An O atom (bonded to 3 In and 1 Zn; 3.72 Å from the defect) at an O vacancy (charge +2; the missing O was bonded to 3 In; nearest metals In at 1.9 Å, In at 2.0 Å, In at 2.2 Å, In at 3.7 Å and In at 3.9 Å) in amorphous InZnO_x (In/Zn = 5/1) was studied in HSE06 on r²SCAN geometries (remark: such values missed their lab check; a learned potential made the glass), where its ¹⁷O quadrupole coupling constant (C_Q) equals 2.80 MHz. Within LAK on r²SCAN geometries, an O atom (bonded to 1 In, 1 Ga and 2 Zn; 2.98 Å from the defect) at an O vacancy holding one H (charge +1; as H on metal; the missing O was bonded to 1 In, 1 Ga and 1 Zn; nearest metals Zn at 2.0 Å, Ga at 2.0 Å, In at 2.9 Å, Ga at 3.1 Å and Ga at 3.2 Å) in amorphous oxide with a metal composition of In:Ga:Zn = 1:2:1 (remark: such values missed their lab check; a learned potential made the glass) is found to have a ¹⁷O quadrupole coupling constant (C_Q) of 2.81 MHz. An O atom (bonded to 2 Ga and 1 Zn; 3.82 Å from the defect) at interstitial H (charge +1; as a hydroxyl; nearest metals Zn at 2.5 Å, In at 2.7 Å, Zn at 2.7 Å, In at 2.8 Å and In at 3.5 Å) in amorphous In-Ga-Zn oxide (In:Ga:Zn = 2:1:2) was studied in DFT (r2SCAN) (remark: such values missed their lab check; a learned potential made the glass; includes a lasting rearrangement of the glass), where its ¹⁷O quadrupole coupling constant (C_Q) equals 4.77 MHz and its EFG asymmetry parameter η equals 0.34. Within HSE06 on r²SCAN geometries, an O atom (bonded to 4 Zn; 2.66 Å from the defect) at interstitial H (charge -1; as H on metal; nearest metals Zn at 1.6 Å, Zn at 1.7 Å, Zn at 2.4 Å, Zn at 2.4 Å and Zn at 3.0 Å) in amorphous GaZnO_x (Ga/Zn = 1/5) (remark: such values missed their lab check; a learned potential made the glass; usually not the lowest form at this charge) is found to have a ¹⁷O quadrupole coupling constant (C_Q) of -3.12 MHz. An O atom (bonded to 2 In and 2 Zn; 3.95 Å from the defect) at an O vacancy holding one H (charge -1; as H on metal; the missing O was bonded to 3 In and 1 Zn; nearest metals In at 1.8 Å, In at 2.3 Å, Zn at 2.7 Å, In at 3.7 Å and In at 3.8 Å) in amorphous InZnO_x (In/Zn = 2/1) was studied in HSE06 on r²SCAN geometries (remark: such values missed their lab check; a learned potential made the glass; it may ionize in a larger cell; metals trap two of the electrons, and in HSE06 such forms are almost never as stable as charge +1; the sign means little, as η is near 1), where its ¹⁷O quadrupole coupling constant (C_Q) equals -0.91 MHz. An O atom (bonded to 1 In and 2 Ga; 3.38 Å from the defect) at an O vacancy holding one H (charge -1; as H on metal; the missing O was bonded to 2 In and 2 Ga; nearest metals In at 1.6 Å, In at 2.1 Å, Ga at 2.2 Å, Ga at 2.3 Å and Zn at 3.4 Å) in amorphous oxide with a metal composition of In:Ga:Zn = 2:3:1 was studied in LAK on r²SCAN geometries (remark: such values missed their lab check; a learned potential made the glass; metals trap two of the electrons, and in HSE06 such forms are almost never as stable as charge +1; the sign means little, as η is near 1), where its ¹⁷O quadrupole coupling constant (C_Q) equals -4.71 MHz. Within HSE06 on r²SCAN geometries, an O atom (bonded to 3 Zn; 2.75 Å from the defect) at an O vacancy with one H 3.8 Å away (charge -1; as H on metal; the missing O was bonded to 2 Ga and 1 Zn; the metals nearest to the vacant site are Zn at 1.7 Å, Ga at 1.8 Å, Zn at 2.1 Å, Zn at 2.4 Å and Zn at 2.8 Å) in amorphous GaZnO_x (Ga/Zn = 1/2) (remark: such values missed their lab check; a learned potential made the glass; metals trap two of the electrons, and in HSE06 such forms are almost never as stable as charge +1) is found to have a ¹⁷O quadrupole coupling constant (C_Q) of 5.44 MHz. An O atom (bonded to 1 In and 2 Ga; 3.75 Å from the defect) at an O vacancy with one H 3.0 Å away (charge -1; as H on metal; the missing O was bonded to 3 Ga; the metals nearest to the vacant site are Ga at 1.4 Å, Ga at 1.7 Å, Ga at 2.2 Å, Ga at 3.5 Å and Ga at 3.5 Å) in amorphous InGaO_x (In/Ga = 1/5) was studied in HSE06 on r²SCAN geometries (remark: such values missed their lab check; a learned potential made the glass; metals trap two of the electrons, and in HSE06 such forms are almost never as stable as charge +1; includes a lasting rearrangement of the glass), where its ¹⁷O quadrupole coupling constant (C_Q) equals 5.55 MHz. Within LAK on r²SCAN geometries, an O atom (bonded to 3 Ga; 3.29 Å from the defect) at interstitial H (charge -1; as a hydroxyl; nearest metals Zn at 2.4 Å, Ga at 2.4 Å, Zn at 2.4 Å, Zn at 2.6 Å and Ga at 3.2 Å) in amorphous Ga-Zn oxide (Ga:Zn = 1:1) (remark: such values missed their lab check; a learned potential made the glass; metals trap two of the electrons; includes a lasting rearrangement of the glass) is found to have a ¹⁷O quadrupole coupling constant (C_Q) of 4.69 MHz. Within LAK on r²SCAN geometries, an O atom (bonded to 2 In, 1 Ga and 1 Zn; to 1 In, 1 Ga and 1 Zn without the defect; 2.90 Å from the defect) at interstitial H (charge -1; as H on metal; nearest metals Ga at 1.6 Å, Zn at 1.9 Å, Zn at 3.1 Å, In at 3.2 Å and In at 3.3 Å) in amorphous oxide with a metal composition of In:Ga:Zn = 2:1:3 (remark: such values missed their lab check; a learned potential made the glass; usually not the lowest form at this charge; includes a lasting rearrangement of the glass) is found to have a ¹⁷O quadrupole coupling constant (C_Q) of 1.93 MHz. An O atom (bonded to 3 Ga at 1.83 to 1.87 Å) in amorphous GaZnO_x (Ga/Zn = 2/1) (pristine structure from quench run 5) was studied in HSE06 on r²SCAN geometries (remark: such values missed their lab check; a learned potential made the glass), where its ¹⁷O quadrupole coupling constant (C_Q) equals 4.59 MHz. An O atom (bonded to 3 In and 1 Ga at 2.10 to 2.28 Å) in amorphous InGaO_x (In/Ga = 3/1) (pristine structure from quench run 5) was studied in DFT (r2SCAN) (remark: such values missed their lab check; a learned potential made the glass; the sign means little, as η is near 1), where its ¹⁷O quadrupole coupling constant (C_Q) equals -3.24 MHz and its EFG asymmetry parameter η equals 0.99. An O atom (bonded to 3 Ga; 3.27 Å from the defect) at an O vacancy holding one H (charge -1; as H on metal; the missing O was bonded to 2 Ga and 1 Zn; nearest metals Ga at 1.4 Å, Ga at 1.8 Å, Zn at 2.8 Å, Ga at 3.2 Å and Ga at 3.3 Å) in amorphous GaZnO_x (Ga/Zn = 5/1) was studied in DFT (r2SCAN) (remark: such values missed their lab check; a learned potential made the glass; metals trap two of the electrons), where its ¹⁷O quadrupole coupling constant (C_Q) equals 4.43 MHz and its EFG asymmetry parameter η equals 0.58. Within DFT (r2SCAN), an O atom (bonded to 2 In and 2 Ga; 3.48 Å from the defect) at interstitial H (charge -1; as a hydroxyl; nearest metals In at 2.5 Å, In at 2.6 Å, In at 2.7 Å, Ga at 2.8 Å and Ga at 3.1 Å) in amorphous InGaO_x (In/Ga = 2/1) (remark: such values missed their lab check; a learned potential made the glass; metals trap two of the electrons, and in HSE06 such forms are almost never as stable as charge +1; includes a lasting rearrangement of the glass) is found to have a ¹⁷O quadrupole coupling constant (C_Q) of 1.44 MHz and an EFG asymmetry parameter η of 0.35. Within DFT (r2SCAN), an O atom (bonded to 3 In and 1 Ga at 1.87 to 2.47 Å) in amorphous In-Ga oxide (In:Ga = 1:2) (defect-free, quenched sample 5) (remark: such values missed their lab check; a learned potential made the glass) is found to have a ¹⁷O quadrupole coupling constant (C_Q) of 2.39 MHz and an EFG asymmetry parameter η of 0.40. Within HSE06 on r²SCAN geometries, an O atom (bonded to 3 In and 1 Zn; 3.78 Å from the defect) at interstitial H (charge +1; as a hydroxyl; nearest metals In at 2.5 Å, Zn at 2.5 Å, Zn at 2.8 Å, In at 2.9 Å and In at 3.0 Å) in amorphous oxide with a metal composition of In:Ga:Zn = 3:2:1 (remark: such values missed their lab check; a learned potential made the glass) is found to have a ¹⁷O quadrupole coupling constant (C_Q) of 2.98 MHz.